DFT results

* Cd3In (R-3m), (10-10) facet, 5.8 Å film: DFT-PBE density of states within about 0.2 eV of the Fermi level 0.384 states/eV per atom
* CoNiGeSi, (001) film, about 9 Å thick (on the ordered crystal's own axes), with Ir for the outermost Co: DFT-PBEsol density of states within about 0.2 eV of the Fermi level 0.338 states/eV per atom
* GaAl2 (C2/m), (001) facet, 14.1 Å film: DFT-PBE density of states within about 0.2 eV of the Fermi level 0.445 states/eV per atom
* ReMoS2Se2 (C2/m), sheet, 2 layers: WC density of states within about 0.2 eV of the Fermi level 0.398 states/eV per atom